First-principles data

Calculations on Nb2WSiGe (space group Pmc21) with HISS+SOC yield an atomic volume of 15.4 Å3/atom. With hybrid DFT (HSE06), we obtain for RbAlS2 (space group C2/c, monoclinic) an atomic volume of 29.2 Å3/atom. With r²SCAN+SOC, we obtain for half-Heusler HfRhAs an atomic volume of 18.4 Å3/atom. Calculations on Nb2Ir3Co3 (space group Amm2, orthorhombic) with PET-OMat-S (machine-learned potential) yield an atomic volume of 13.9 Å3/atom.